WC predicts that Hf₃Sn (space group Pm3̄n) (in the unit cell of Nb₃Sn) has a density of states within about 0.2 eV of the Fermi level of 1.079 states/eV per atom.
PET-MAD-S 1.6 (machine-learned potential) predicts that HfAgGe2 (space group P4/nmm) has a lowest optical phonon at the zone centre (negative if imaginary) of 41.58 cm⁻¹.
mBEEF gives TiSe₅ (space group Cmcm) (biaxial ε∥ = +2.4%, (010) plane) a reflectance at 589 nm of 44.66 %, a refractive index at 589 nm of 2.486, a refractive index at 193 nm of 1.035 and an extinction coefficient at 193 nm of 1.384.
optB88-vdW gives LiNbRhAl (space group F4̄3m) (remark: without LO-TO splitting) a highest zone-center phonon frequency of 440 cm-1.
MACE-MPA-0 (machine-learned potential) gives UCuAs₂ (space group P4/nmm) (biaxial ε∥ = +1%, (001) plane) an energy relative to the unstrained cell of 1.784 meV/atom and a mean in-plane stress, positive in tension of 1.503 GPa.
PBEsol+SOC predicts that RhFe₃ (space group Pmmn) (remark: doubtful) has a density of states within about 0.2 eV of the Fermi level of 1.384 states/eV per atom and a largest spin moment on one atom of 0.001 μB.
r2SCAN+SOC predicts that LiScRhSb (space group F-43m) has a hole mass (harmonic mean over directions) of 0.331 m_e.
r²SCAN predicts that MnAu2Ag6 (space group P-1) has a calculated band gap of 0.00 eV.
GGA-PBEsol gives CoGa₂Al₆ (space group P6̄2m) a bulk modulus of 89 GPa.
HSE gives Ba6MgPbO2 (space group Fm-3m) a density of states within about 0.2 eV of the Fermi level of 0.826 states/eV per atom.
RS-DDH gives C₆H₆S₄ (space group P2₁) a calculated band gap of 3.20 eV.
r2SCAN+D3(BJ) predicts that C₁₈H₁₂N₂S₂ (space group P1̄) (pressurized to 4 GPa) (remark: doubtful: the cell's symmetry or starting geometry may have kept it from a lower structure) has a volume of 8.7 Å³/atom.
AM05 predicts that Sc3PtGa5 (space group P-62m) has a density of states within about 0.2 eV of the Fermi level of 0.254 states/eV per atom.
r2SCAN+D3(BJ) predicts that AgInS (space group Ima2) (in the unit cell of AgAuS) has a reflectance at 589 nm of 44.42 %, a refractive index at 589 nm of 3.018, an extinction coefficient at 589 nm of 2.362, a refractive index at 193 nm of 1.305 and an extinction coefficient at 193 nm of 1.837.
r²SCAN predicts that RhSbS (space group Pmn2₁) (in the unit cell of RhAsS) has a bulk modulus of 233 GPa.
PET-OMat-S (machine-learned potential) gives CaFeSi₂ (space group Cmcm) a lowest optical phonon at the zone centre (negative if imaginary) of -174.9 cm⁻¹.
GGA-PBEsol gives Pt₅TiGe₃ (space group Amm2) a density of states within about 0.2 eV of the Fermi level of 0.443 states/eV per atom.
r2SCAN+rVV10 gives V₂Re₂S₃Te₅ (space group P3m1) (in the unit cell of Mo₂Re₂S₃Te₅) (remark: doubtful) a net magnetic moment of 0.24 μB/atom.
HSE06+D3 predicts that C₂₆H₁₆Se₂ (space group P2₁/c) has a density of 1.720 g/cm³, a mean distance to the nearest neighbour of 1.190 Å, a lattice constant a of 7.287 Å, a lattice constant b of 9.488 Å, a lattice constant c of 13.62 Å and a β of the conventional cell of 94.38 °.
PET-OMat-S+D3(BJ) (machine-learned potential) predicts that Ag₂HfSeO₆ (space group Fm3̄m) has a volume of 11.6 Å³/atom.
r²SCAN gives TiIrCu4 (space group F-43m) (+2.4% biaxial strain in the (001) plane) a volume of 12.8 Å³/atom.
HSE gives TaCr3S8 (space group R-3m) (spins parallel) a calculated band gap of 0.00 eV.
r²SCAN gives In2Ga3As3Sb2 (space group R3m) a volume of 27.6 Å³/atom.
r²SCAN gives Ba₇Y₃O₂ (space group Cmmm) (remark: doubtful: it relaxed to a cell whose proportions differ from the given one's by over 8%) a formation energy of -0.65 eV/atom.
LDA gives Pd₂AuSn (space group Pmmm) a calculated band gap of 0.00 eV.
r²SCAN predicts that triuranium octoxide (space group Cmcm) has a net magnetic moment of 0.18 μB/atom.
GGA-PBEsol gives Nb₃InO₉ (space group P6mm) a volume of 14.6 Å³/atom.
HSE predicts that V5Rh6Ni (space group Immm) (-3% uniaxial strain along [100]) has a volume of 12.9 Å³/atom.
HSE12s gives PdAl₂ (space group Fm3̄m) a volume of 17.1 Å³/atom.
PBEsol+DMFT predicts that CoPt2Ni5 (space group I4/mmm) has a largest lasting moment of a d shell in the paramagnet of 1.577 μB and a largest instantaneous moment of a d shell of 1.856 μB.
HSE predicts that WPtNi2Al4 (space group R3m) (+1.5% uniaxial strain along [11-20]) has a density of states within about 0.2 eV of the Fermi level of 0.395 states/eV per atom, an energy relative to the unstrained cell of 0.734 meV/atom and a uniaxial stress, positive in tension of 1.492 GPa.
GGA-PBEsol predicts that UCo₂ (space group Fd3̄m) has a net magnetic moment of 0.20 μB/atom.